Computed values

Sc8Hf2Zr (P-1)
functional: PBEsol
remark: doubtful: it relaxed to a cell whose proportions differ from the given one's by over 8%; without LO-TO splitting
top zone-centre optical mode: 215 1/cm

Fe3Pt (No. 223), neutral Fe vacancy (V_Fe), 32-atom cell, Fe-rich
functional: SevenNet-l3i5 (machine-learned potential)
ΔEf: 1.66 eV

ZnGa2SnN4 (No. 25), Pb at the Sn position (Pb_Sn), 1 in 4
functional: MS1
remark: doubtful: it includes the strain energy of another functional's geometry
substitution energy E_sub: 1.88 eV

(11-20) CoOsF6 surface (No. 148), 10.4 Å film
functional: HISS
CBM depth below vacuum: 6.16 eV